{"formula": "CaAu2ZnGa intermetallic", "sg": "I-4m2", "xc": "r²SCAN", "formation energy [eV/atom]": -0.56}
{"formula": "hafnium titanium nitride HfTi2N3", "sg": "Immm", "xc": "r²SCAN", "field gradient Vzz (Hf) [×10²¹ V/m²]": -7.23, "field gradient's asymmetry (Hf)": 0.18, "quadrupole coupling size (Hf) [MHz]": 589, "highest NQR line (Hf) [MHz]": 126, "field gradient Vzz (Ti) [×10²¹ V/m²]": 0.30, "field gradient's asymmetry (Ti)": 0.28}
{"formula": "TaCuAu", "sg": "P-6m2", "xc": "r²SCAN", "width of hyperbolic range [eV]": 0.14, "mean interband ε2 from 800 to 2500 nm": 19}
{"formula": "Mg3Pd2In2 intermetallic", "sg": "R-3m", "xc": "r²SCAN", "unscreened plasma energy of free electrons [eV]": 6.30, "least unscreened plasma energy over polarisations [eV]": 3.51, "lowest plasmon [eV]": 12.47, "plasmonic quality −ε1/ε2 at 633 nm": 0.20, "sunlight absorbed by an opaque piece [%]": 32, "daylight through a 10 nm film [%]": 23}
{"formula": "Ca3Pd4Bi2 intermetallic", "sg": "C2/m", "xc": "r²SCAN", "formation energy [eV/atom]": -0.71}
{"formula": "platinum gallium silicide Pt3Ga5Si", "sg": "C2/c", "xc": "r²SCAN", "mean Bader basin volume (Pt) [Å³]": 23.7, "mean Bader basin volume (Ga) [Å³]": 13.9, "mean Bader basin volume (Si) [Å³]": 13.2}
{"formula": "scandium platinum silicide ScPt2Si2", "sg": "C2/m", "xc": "r²SCAN", "elastic constant (C46) [GPa]": -10.3}
{"formula": "NH4CaBr3", "sg": "Pnma", "xc": "r²SCAN+rVV10", "electron effective mass [m_e]": 0.39}
{"formula": "C30H30Er2N2O16", "sg": "P-1", "xc": "r²SCAN+rVV10", "elastic constant (C44) [GPa]": 10.7, "elastic constant (C55) [GPa]": 16.4, "elastic constant (C66) [GPa]": 22.3, "elastic constant (C14) [GPa]": -0.3, "elastic constant (C15) [GPa]": -4.1, "elastic constant (C16) [GPa]": -11.5}
{"formula": "barium yttrium copper oxide Ba4Y2Cu6O13", "sg": "Fmmm", "xc": "r²SCAN+U", "electrons per atom (filled shells, Ba 5p)": 5.9, "band centre from the valence band top (filled shells, Ba 5p) [eV]": -11.11, "electrons per atom (filled shells, Y 4d)": 1.2, "band centre from the valence band top (filled shells, Y 4d) [eV]": -3.26, "electrons per atom (filled shells, Cu 3d)": 9.2, "band centre from the valence band top (filled shells, Cu 3d) [eV]": -3.71}
{"formula": "rhodium bismuth sulfide Rh7Bi4S4", "sg": "C2/m", "xc": "r²SCAN", "mean Bader basin volume (Rh) [Å³]": 16.9, "mean Bader basin volume (Bi) [Å³]": 24.2, "mean Bader basin volume (S) [Å³]": 18.3}
{"formula": "Cu2TeS", "sg": "R3m", "xc": "r²SCAN", "electrons per atom (filled shells, Cu 3d)": 9.6, "band centre from the Fermi level (filled shells, Cu 3d) [eV]": -2.73, "electrons per atom (filled shells, Te 5s)": 1.9, "band centre from the Fermi level (filled shells, Te 5s) [eV]": -11.49, "electrons per atom (filled shells, Te 5p)": 4.4, "band centre from the Fermi level (filled shells, Te 5p) [eV]": -3.02}